At the DFT-PBEsol level, monoclinic Bi<sub>3</sub>P<sub>6</sub>Sb<sub>5</sub>Se<sub>2</sub> in Cm shows an energy of formation of 0.02 eV per atom.